| Compound | Symmetry | System | Theory | Vibrational energy ħω of F in the fixed host (lower of two modes across the path) [meV] | Vibrational energy ħω of F in the fixed host (higher of two modes across the path) [meV] |
|---|---|---|---|---|---|
| hexagonal pentatitanium trisilicide | P63/mcm | diffusion of interstitial fluorine, at the highest saddle for diffusion in three dimensions, F next to 2 Si and 3 Ti | r²SCAN | 37 | 44 |